Calculated properties

When Ca-substituted Zn0.67Mg0.33O in the layered hexagonal phase, kept flat, with Ca at 8.33% cation-site occupancy (stress-free, one quasi-random Zn28Mg16Ca4O48 cell) is calculated with r2SCAN (remark: the same calculation in HSE06 missed its lab check), the theoretical Eg (counting any defect levels) is 2.05 eV.
When substitutional As on the N site next to substitutional Fe on the Ga site in hexagonal GaN (charge 0, spin 5/2, about C3v symmetry, nucleus: Fe with 3 N at 1.95 Å and 1 As at 2.30 Å, part of the defect and with the most spin) is calculated with DD-PBE0 on HSE06 geometries, the Voronoi atomic spin population ρ is 3.929 electrons.
When an In atom (bonded to 5 O; 3.16 Å from the defect) at an O vacancy (charge +2; the missing O was bonded to 1 In and 1 Ga; nearest metals In at 2.3 Å, Zn at 2.9 Å, Ga at 3.1 Å, In at 3.2 Å and In at 3.3 Å) in amorphous InGaZnO4 generated with a cooling rate of 3 K/ps is calculated with r2SCAN (remark: not checked against measurements; a learned potential made the glass; includes a lasting rearrangement of the glass; without the cell's charged background, about 0.2 eV higher per unit of positive charge; with the core hole its sign may differ), the initial-state In 1s core-level shift (CLS) from the mean In binding energy in the defect-free film is -0.34 eV and the initial-state ΔBE(In 1s) vs. the same atom without the defect is -0.07 eV.
We ran r2SCAN on As substitution for Si at the Si-terminated NiSi2(111) ∥ O-terminated α-quartz SiO2(0001) CSL interface (substituting for Si 0.7 Å from the interface plane, one solute atom per 0.88 nm², matched at 7:4 surface cells, rotated by 19.1°, SiO2 strained by 2.4% and 2.4%) (remark: not checked against measurements; an idealized interface, with no sites tried inside the SiO2; the partner has distorted) and found that its E_seg relative to a substitutional site in bulk NiSi2 (negative if bound) is -1.07 eV.
We ran r2SCAN on an O atom (bonded to 2 Ga and 1 Zn; 3.54 Å from the defect) at interstitial H (charge -1; as a hydroxyl; nearest metals Zn at 2.4 Å, Zn at 2.6 Å, Zn at 2.6 Å, Zn at 2.6 Å and Zn at 2.7 Å) in amorphous Ga-Zn mixed oxide with a molar Ga-to-Zn ratio of 1:2 (remark: not checked against measurements; a learned potential made the glass; metals trap two of the electrons, and in HSE06 such forms are almost never as stable as charge +1; includes a lasting rearrangement of the glass; without the cell's charged background, about 0.2 eV higher per unit of positive charge; with the core hole its sign may differ) and found that its initial-state O 1s core-level shift (CLS) from the mean O binding energy in the defect-free film is 0.10 eV and its initial-state ΔBE(O 1s) vs. the same atom without the defect is 0.25 eV.
We ran optB88-vdW//rev-vdW-DF2 on Rh(CH2CHCH2) adsorbed on silicon-terminated RhSi(011) with the MnP structure (lattice axes b < a < c) and a precoverage of 15.2 Si per nm² (1.58 nm² cell) (remark: the same calculation in rev-vdW-DF2 missed its lab check on clean surfaces) and found that its energy of formation from Rh(s), CH4(g) and H2(g) is 1.47 eV and its change in adsorbate binding energy from the clean surface (positive = weakened, negative = strengthened) is -0.58 eV.
When CHCHO(ads) → C2H2(ads) + O(ads) on the Ir(100) surface is calculated with rev-vdW-DF2, the carbon-oxygen distance in the activated complex (bond being broken) is 1.91 Å, the magnitude of the imaginary vibrational wavenumber at the saddle point, slab kept rigid is 409 cm⁻¹, the total net Bader charge of the adsorbed species in the TS geometry is -0.86 e and the ZPE correction to the forward barrier is -0.07 eV.
We ran PBEsol on Ru [Fm-3m] (in shear on (111) along [11-2], other stresses relaxed) (remark: past the first instability in r2SCAN) and found that its shear stress based on instantaneous area at a shear strain γ of 10.5% is 16.1 GPa, its shear stress based on instantaneous area at a shear strain γ of 14% is 20.4 GPa, its shear stress based on instantaneous area at a shear strain γ of 17.5% is 23.3 GPa, its shear stress based on instantaneous area at a shear strain γ of 21% is 24.6 GPa and its shear stress based on instantaneous area at a shear strain γ of 24.5% is 23.8 GPa.
When gaseous InH(OiPr) (name: hydrido(isopropoxo)indium) is calculated with binary-encounter-Bethe (BEB) theory on Hartree-Fock orbitals with an ωB97M-V threshold (remark: this method missed its lab check), the maximum of the total ionization cross section σ_ion(E) for electron collisions is 13.9 Å².
When the band of the in-plane vibration of H bonded to three Mo (mixed with the up-and-down vibration of H bonded to three Mo; the higher in wavenumber of 2 such; 2 modes per cell) at the reacting site after the step H2 → H* + H* (H2 dissociates at a bond to H) on Mo(110)-(2×1)-O with O in threefold hollows at half-monolayer coverage (1.1 nm² cell) is calculated with r2SCAN+rVV10 (remark: the product may have lower forms), the contribution of the assigned motion to the band is 68 %.
We ran r2SCAN+rVV10 with HSE06 band edges + a hydrogenic model with r2SCAN's band mass on substitutional Nb on the Pb site in rock-salt PbS (remark: spin-orbit coupling matters here, and is left out; less sure for a partly filled d or f shell; this method missed its lab check) and found that its ε(+2/+3) − Ev is 0.80 eV, its Ec − ε(+2/+3) is 0.01 eV, its ε(+1/+2) − Ev is 0.80 eV, its Ec − ε(+1/+2) is 0.00 eV, its ε(0/+1) − Ev is 0.80 eV and its donor ionization energy (0/+1) is 0.00 eV.
We ran r2SCAN+rVV10 on the reaction As-As + H2 → As-H + H-As of one molecule with one As-As bond in non-crystalline As2Se3 (at one 2.51 Å bond picked for a low transition state and as typical, with the attacked As bonded to 1 Se and 2 As, and the leaving As to 2 Se and 1 As at angles of 89° and 107° to the bond) (remark: not checked against measurements; a learned potential made the glass) and found that its energy of the molecular precursor state relative to the gas-phase molecule plus the empty glass is 0.09 eV.
We ran r2SCAN+rVV10 on the band of the symmetric Ga-C stretch of CH2 bonded to C and Ga (2 modes per cell) at the reacting site after the step O-H* + GaEt3 → O-GaEt2* + C2H6 on hydroxylated monoclinic HfO2(-111), with 2.3 terminal OH and 2.3 bridging OH per nm² (1.3 nm² cell) (remark: not checked against measurements; the product may have lower forms; less sure, as it couples to atoms that were held) and found that its out-of-plane IR intensity per cell is 11 km/mol.
When a Ga atom (bonded to 4 O; 3.15 Å from the defect) at an O vacancy holding one H (charge +1; as H on metal; the missing O was bonded to 2 Ga and 1 Zn; nearest metals Ga at 1.7 Å, Zn at 3.0 Å, Ga at 3.0 Å, Ga at 3.2 Å and Ga at 3.5 Å) in amorphous Ga-Zn oxide (Ga:Zn = 2:1) is calculated with r2SCAN (remark: such values missed their lab check; a learned potential made the glass; includes a lasting rearrangement of the glass), the NQCC C_Q for Ga-71 is 15.7 MHz and the EFG asymmetry parameter η is 0.22.
When the reaction CH3CHCH2* → CH2CHCH2* + H* on Si-terminated IrSi(011) (axes b < a < c) precovered with 5.1 Cl per nm² (1.57 nm² cell) is calculated with RPBE//rev-vdW-DF2 (remark: the layer rearranges into a higher form than its reference, and a lower one may exist; the reactant is unbound in this method, so this means little), the Ea from the adsorbed reactant is 0.55 eV.
When the band of the bend of CH bonded to two C and Ru (mixed with the Si-O stretch of OH bonded to Ru and Si; the 5th highest in wavenumber of 5 such; 7 modes per cell) at the reacting site before the step O-Ru(C5H5)* + H2O → O-Ru(OH)* + CpH (earlier: RuCp2 binds at O-H and loses Cp as CpH) on hydroxylated (101) face of α-cristobalite SiO2 with 4.9 OH nm⁻² present as single silanols (1.6 nm² cell) is calculated with r2SCAN+rVV10 (remark: such values missed their lab check in r2SCAN+rVV10), the intensity-weighted mean harmonic frequency is 852 cm⁻¹ and the ω_harm (D in place of H) is 733 cm⁻¹.
We ran r2SCAN+rVV10 on the reaction Si-H* + SiH2(NMe2)2 → Si-SiH2(NMe2)* + HNMe2 (ligand exchange on a hydrogen-ended surface) on H-terminated Si(100)-(2×1) with one H per dimer atom (1.18 nm² cell) (remark: its k-points omit Γ, so the gap may be too wide) and found that its vacuum-referenced highest occupied level of the unreacted slab is -5.25 eV, its vacuum-aligned lowest empty level of the slab before the surface reaction is -3.56 eV and its E_HOMO − E_vac of the slab after the reaction step with any gaseous product removed is -5.00 eV.
When I/W(110) with 1.2 I atoms nm⁻² adsorbed on the originally clean surface (0.85 nm² cell) is calculated with r2SCAN+rVV10, the number of severed backbonds in the slab cell is 0.
When substitutional Si on the Ga site next to a Ga-site vacancy in zinc-blende AsGa [#216] (in its lowest form at each charge) is calculated with DD-r2SCAN (remark: the spin is unsure), the lowest eigenvalue of the elastic dipole tensor in charge state 0 (positive for lattice expansion) is -9.5 eV, the intermediate principal elastic dipole component, charge 0 (sign convention: positive = expansive) is -9.4 eV and the elastic dipole tensor, max. principal value (q = 0, > 0 for expansion) is -2.8 eV.
We ran optB88-vdW//rev-vdW-DF2 on CNC(CH3)NC* + O* -> CNC(CH2)NC* + OH* on Ni (111) (remark: the same calculation in rev-vdW-DF2 missed its lab check) and found that its barrier height from the separately adsorbed reactants is 1.40 eV.
When an O atom (bonded to 2 In and 1 Ga; 3.80 Å from the defect) at an O vacancy with one H 3.9 Å away (charge -1; as H on metal; the missing O was bonded to 2 In and 1 Zn; the metals nearest to the vacant site are Ga at 1.1 Å, Zn at 1.8 Å, Zn at 2.0 Å, In at 3.3 Å and Zn at 3.4 Å) in a-InGaZnO (In:Ga:Zn = 3:1:1) is calculated with LAK on r2SCAN geometries (remark: such values missed their lab check; a learned potential made the glass; it may ionize in a larger cell; metals trap two of the electrons, and in HSE06 such forms are almost never as stable as charge +1), the nuclear quadrupole coupling constant C_Q of ¹⁷O is 2.73 MHz.
When substitutional K on the Ge site in zinc-blende GeSi is calculated with r2SCAN, the nearest-neighbour distance dNN of K (neighbour: Si), charge +1 is 2.99 Å, the off-center distance of the K dopant, charge state +1 is 1.08 Å, the nearest-neighbour distance dNN of K (neighbour: Si), charge 0 is 2.78 Å and the off-center distance of the K dopant, charge state 0 is 1.37 Å.
We ran RPBE on r2SCAN geometries on substitutional Ir on the Ti site in orthorhombic Si2Ti [#70] (remark: not checked against measurements) and found that its Ir impurity formation energy, referenced to bulk Ir and bulk Ti is 0.68 eV.
When bulk GaSb (F-43m) in which Ge substitutes for 6.25% of the Ga (N_Ge = 1.1×10²¹ cm⁻³) (periodic array of neutral dopants, at the undoped r2SCAN+rVV10 lattice, no spin-orbit coupling) is calculated with LAK on r2SCAN geometries (remark: the same calculation in HSE06 missed its lab check), the theoretical doping-induced change in the separation of the host-like conduction and valence band edges is -0.234 eV.
When the gas-phase abstraction Ir(ethylcyclopentadienyl)(CO)2 + OH → Ir(cyclo[C(CH2CH2)CHCHCHCH])(CO)2 + H2O is calculated with PBE0-D3(BJ)//ωB97X-D3(BJ) (remark: the same calculation in ωB97M-V missed its lab check on activation energies), the enthalpy of the doublet transition state relative to the separated reactants at 298 K is -23.0 kJ/mol.
We ran LAK on r2SCAN geometries on an In atom (bonded to 5 O; 3.89 Å from the defect) at an O vacancy (charge +2; the missing O was bonded to 3 In; nearest metals In at 2.3 Å, In at 2.5 Å, In at 3.2 Å, In at 3.6 Å and In at 3.7 Å) in amorphous In-Zn mixed oxide with a molar In-to-Zn ratio of 5:1 (remark: such values missed their lab check, which had only other elements; a learned potential made the glass; includes a lasting rearrangement of the glass) and found that its ¹¹⁵In nuclear quadrupole coupling constant (C_Q) is 195 MHz.
When a surface O atom (bonded to H and 2 Al, and to Si of the adsorbate; level with the adsorbate-free surface's top heavy atom) beside the adsorbed product of the step O-H* + O-SiCl3* → (O)2SiCl2* + HCl (earlier: SiCl4 binds at O-H and loses Cl as HCl) on hydroxylated α-Al2O3(0001), with 15.3 bridging OH per nm² (coverage 0.73 per nm²) is calculated with PBEsol ΔSCF on r2SCAN+rVV10 geometries (remark: its lab check passed, but had no case like this; the product may have lower forms), the O 1s BE (vs. E_vac of the adsorbate-free surface, one-point calibration to experiment) is 536.59 eV and the ΔEB(O 1s) relative to the substrate line is 2.25 eV.
We ran B3LYP-D4/C-PCM on the first intermediate in the aqueous cleavage of the Si-N bond of SiF3-N(SiH3)2 (a cluster model of silicon nitride) by water (1 further explicit water, in pure water, associative path; at this point: adduct) and found that its Si(central)–N(leaving) bond length is 1.728 Å, its silicon–oxygen distance in the new bond is 1.755 Å and its angle subtended at the central atom by the added group and the leaving group is 123 °.
When the reaction O-Zr(NEtMe)3* + H2O → O-Zr(NEtMe)2(OH)* + HNEtMe (co-reactant's ligand exchange; following O-H* + Zr(NEtMe)4 → O-Zr(NEtMe)3* + HNEtMe; the grafted Zr is bonded to one O and one OH of the surface) on hydroxylated hexagonal La2O3(0001) (10.0 OH nm⁻²) (1.20 nm² cell) is calculated with r2SCAN+rVV10 (remark: the saddle covers only a later part of the step), the TS distance between the Zr and O atoms that become bonded is 2.30 Å, the TS distance between the H and O atoms that become bonded is 1.02 Å, the TS distance between the H and N atoms that become bonded is 2.17 Å, the R(O-H) in the transition-state geometry, shorter of the two bonds broken is 0.98 Å, the transition-state interatomic distance of the O–H bond broken in the reaction, larger of two values is 1.54 Å and the TS bond length of the Zr–N bond that is cleaved is 2.22 Å.
We ran optB88-vdW//rev-vdW-DF2 on Zn(C2H5)2* → Zn(C2H5)* + C2H5* on Rh(111) with 5.0 C2H5/nm² preadsorbed (1.01 nm² cell) (remark: the same calculation in rev-vdW-DF2 missed its lab check on clean surfaces' barriers; an adsorbed state may be short-lived; only a state on top of the layer, and a chemisorbed one may have been missed; the saddle has no imaginary mode on a rigid slab; getting through the layer probably has a higher barrier; the saddle is mainly another motion than the bond's breaking) and found that its Ea from the adsorbed reactant is 0.32 eV.
When an O vacancy near the interface of amorphous Al2O3 on monolayer MoS2 (1.5 Å into the amorphous Al2O3 from interface 1, at a site bonded to 3 Al) is calculated with HSE06+D3(BJ) (remark: one site in one model; a charge may be bound only by the small cell; this method missed its lab check), the a_iso (27Al, atom with the most spin, q = +1) is 436.6 MHz.
When the gas-phase ligand exchange Ni(CH2CHCH2)Cp + Al(C2H5)3 → Ni(C2H5)Cp + Al(CH2CHCH2)(C2H5)2 is calculated with transition-state theory with Eckart tunneling on PBE0-D3(BJ)//ωB97X-D3(BJ) (remark: not checked against measurements; spin-contaminated; another path may be far faster), the log₁₀ of the rate coefficient in cm³ molecule⁻¹ s⁻¹ at 100 °C in the high-pressure limit is -27.0, the log₁₀ of the rate coefficient in cm³ molecule⁻¹ s⁻¹ at 200 °C in the high-pressure limit is -24.7, the log₁₀ of the rate coefficient in cm³ molecule⁻¹ s⁻¹ at 300 °C in the high-pressure limit is -23.1 and the log₁₀ of the rate coefficient in cm³ molecule⁻¹ s⁻¹ at 400 °C in the high-pressure limit is -21.9.